Calculated properties

Co$_{2}$RhRu (Cm) (-2% biaxial strain parallel to (010)) was studied in PBE, where its magnetic moment per atom equals 0.7 μB per atom.
Within TPSS, titanium nitride (TiN) (Fm$\bar{3}$m) (constrained to the ScN lattice) is found to have a N(E) within ~0.2 eV of E$_{F}$ of 0.551 states/eV per atom and a mean Fermi velocity ⟨v$_{F}$⟩ of 5.753 10⁵ m/s.
Within r2SCAN, Lu2InGaO6 (R3) (remark: doubtful) is found to have a hole effective mass m$_{h}$* harmonically averaged over directions of 3.050 m_0.
Within WC, V$_{3}$NbO$_{8}$ (Cmmm) is found to have a magnetic moment per atom of 0.3 μB per atom.
Within PBE, Na$_{3}$PSe$_{3}$ (P2$_{1}$3) is found to have an effective mass of electrons of 4.84 m_0.
Within SevenNet-l3i5 (machine-learned potential), Ti$_{2}$ZrPb$_{3}$O$_{9}$ (P4/mmm) is found to have a lowest zone-center optical phonon frequency (negative if imaginary) of -238.8 1/cm.
AlBiO$_{3}$ (R3m) (+3% biaxial strain parallel to (0001)) was studied in PET-OMat-S (machine-learned potential), where its average volume per atom equals 12 Å³/atom.
Within LDA, CoTiSr$_{2}$O$_{6}$ (P4/mmm) (remark: doubtful: the k-mesh, or the interpolation on it, may be too coarse) is found to have a magnetic moment per atom of 0.2 μB per atom.
Within PBE+D3(BJ), CdSn$_{5}$O$_{6}$ (Pmm2) (+0.5% biaxial strain parallel to (001)) is found to have an E$_{strain}$ of 0.269 meV per atom and a mean in-plane normal stress in the tension-positive convention of 0.681 GPa.
Within PBE, ordered W$_{0.75}$Mo$_{0.25}$O$_{3}$ (Pmm2) (+1.5% biaxial strain parallel to (001)) is found to have an E$_{strain}$ of 7.973 meV per atom and a mean in-plane normal stress in the tension-positive convention of 6.186 GPa.
calcium hydride (CaH$_{2}$) (Fm$\bar{3}$m) was studied in revPBE (remark: doubtful: it includes the strain energy of another functional's geometry), where its structural energy difference relative to the Pnma form equals 9.12 meV per atom.
Hf$_{2}$Ta$_{3}$C$_{5}$ (C2/m) (constrained to the Ta$_{3}$Ti$_{2}$C$_{5}$ lattice) was studied in PBE, where its mean NN distance equals 2.198 angstrom and its average of the 6 shortest interatomic distances from the Hf site equals 2.224 angstrom.